Calculated properties

formula	space group	case	theory	remark	result
diamond cubic Si	Fd-3m	Cu on Si's site, charge +1, spin 1, about C3v symmetry, nucleus: Si with 4 Si at 2.35 to 2.39 Å, 3.87 Å from the atom with the most spin, mean of 3 alike	r²SCAN on HSE06 geometries	the ground state is unsure; the isotropic part lacks core polarization	isotropic ²⁹Si hyperfine coupling a -4.24 MHz; axial ²⁹Si hyperfine coupling b (A∥ = a + 2b) -1.35 MHz
cubic diamond (carbon)	-	cadmium substitutional, RTA at 300 K, q = +1, S = 3/2, n$_{def}$ = 1×10²⁰ cm⁻³, without phonon–carrier scattering	r²SCAN + T-matrix and Boltzmann transport	this method missed its lab check on dopants that give free carriers; leaves out scattering by the defect's spin or reorientation	phonon frequency (below which 50% of the heat is carried) 12 THz; phonon mean free path (below which 50% of the heat is carried) 170 nm
gas-phase reaction MoOCl4 + Si(OH)(CH3)(OSiH3)2 → Mo(OSi(CH3)(OSiH3)2)(OH)Cl4	-	second reactant: a molecular model of a silanol beside a methyl; surface modeled: a low-k organosilicate	transition-state theory with Eckart tunneling on r²SCAN-D4//ωB97X-D3(BJ) (ωB97X-V for some structures)	not checked against measurements	log10 of the rate constant in cm³ molecule⁻¹ s⁻¹ (100 °C, high-pressure limit) -25.8; log10 of the rate constant in cm³ molecule⁻¹ s⁻¹ (200 °C, high-pressure limit) -24.0; log10 of the rate constant in cm³ molecule⁻¹ s⁻¹ (300 °C, high-pressure limit) -22.8; log10 of the rate constant in cm³ molecule⁻¹ s⁻¹ (400 °C, high-pressure limit) -21.9
w-GaN:In with In at 33.3% of cation sites	-	(0001) thin film under -1% biaxial strain, one quasirandom Ga$_{32}$In$_{16}$N$_{48}$ supercell, monodomain state	PBEsol	the same calculation in r2SCAN+rVV10 missed its lab check	piezoelectric constant d33,f of a clamped film (along its normal) 2.38 pm/V
isolated neutral Mn–Cu diatomic system	-	pair energy minus the sum of the isolated-atom energies, lowest state found	scalar-relativistic ωB97M-V	not checked against measurements	interaction energy (0.6 Å apart) 607.7 eV; interaction energy (0.7 Å apart) 341.0 eV; interaction energy (0.8 Å apart) 202.7 eV; interaction energy (0.9 Å apart) 124.0 eV; interaction energy (1 Å apart) 77.06 eV; interaction energy (1.1 Å apart) 48.70 eV
P21/c monoclinic phase of HfO$_2$ with Sm dopants at 6.25% of cation sites and charge-neutralizing O vacancies at 1.56% of sites	-	σ = 0, single SQS configuration, Hf$_{30}$Sm$_2$O$_{63}$	HSE06	not checked against measurements	mean optical permittivity 4.21
(111)-oriented TiN with one NH on every N site of the next growth layer	-	Cl atom (in Cl3Ti; bonded to Ti; accepting an H bond from N; Cl-Ti 2.31 Å; one of 2 alike) of the adsorbed product of the step N-H* + TiCl4 → N-TiCl3* + HCl, at a coverage of 1.08/nm²	r²SCAN ΔSCF on r²SCAN+rVV10 geometries	not checked against measurements; an idealized termination; the product may have lower forms	core-level Cl 2p3/2 binding-energy shift (relative to Cl bonded to Ti in gaseous TiCl4, after adding the adsorbate-free surface's work function) -5.67 eV; initial-state part of the Cl 2p3/2 shift (relative to Cl bonded to Ti in gaseous TiCl4, after adding the adsorbate-free surface's work function) -3.72 eV; final-state (screening) part of the Cl 2p3/2 shift (relative to Cl bonded to Ti in gaseous TiCl4, after adding the adsorbate-free surface's work function) -1.95 eV
first intermediate formed when OH⁻ cleaves the Si-N bond of Si(NH$_2$)(OH)$_2$-NH$_2$ (a silicon nitride model cluster) in water	-	3 further explicit waters, etchant at 1 mol/L, associative path; at this point: adduct	ωB97M-V/SMD//B3LYP-D4	-	Si-N Wiberg bond order (bond to the leaving group) 0.70; intrinsic atomic orbital charge on the central Si 1.79 e; intrinsic atomic orbital charge on the leaving N -1.00 e
individual Ga atom on a free-standing 1H-TaS$_2$ membrane with a single-atom Ta vacancy	-	-	r²SCAN+rVV10 on rev-vdW-DF2 geometries	this method missed its lab check; noisy, as this method makes the sheet falsely magnetic	binding energy (at its deepest site, against the free atom, positive if bound) 5.80 eV; energy relative to the free atom (at the transition state for passing through) -3.17 eV; energy relative to an adatom on the pristine sheet (at its deepest site) -2.74 eV; energy relative to an adatom on the pristine sheet (at the transition state for passing through) -0.11 eV
H/Si(001)-(2×1), H-covered everywhere but the reaction site	-	reaction SnH3* + H* → SnH2* + H2(g) (elimination from an adsorbed fragment; the group's H leaves with the other site's H) at neighbouring atoms of two dimers in one row (Ge-SnH3 and Ge-H), surface cell area 2.36 nm²	RPBE//r²SCAN+rVV10	not checked against measurements; a spin crossing wasn't calculated; its electronic state is in doubt; the path's product lies well above the lowest	reverse barrier (from the adsorbed products) 0.06 eV
the aqueous cleavage of the Si-N bond of Si(OH)3-NHSi(OH)3 (a cluster model of silicon nitride) by water	-	3 further explicit waters, in pure water, an alternative to the lowest path found, associative path	LC-ωPBE-D3(BJ)/SMD//B3LYP-D4	this method missed its lab check; ωB97M-V's Si-N barriers are far below those from measured etch rates	Gibbs energy barrier at 25 °C (largest rise from the reactants or any minimum reached first) 71.5 kJ/mol
hydroxylated (-111) surface of monoclinic HfO$_2$ with 2.3 terminal and 2.3 bridging OH groups per nm²	-	surface O atom (bonded to H and Hf, and to Si of the adsorbate; donating an H bond to O; 0.1 Å below the adsorbate-free surface's top heavy atom) beside intact adsorbed Si2Cl6, at a coverage of 0.76/nm²	PBEsol ΔSCF on r²SCAN+rVV10 geometries	its lab check passed, but had no case like this; partly dissociated, with a bond stretched by over 18%; at best metastable, as a reacted form is lower	core-level O 1s binding energy (from the vacuum level of the adsorbate-free surface, calibrated to one measured line) 536.84 eV; core-level O 1s binding-energy shift (relative to the substrate's own line) 1.49 eV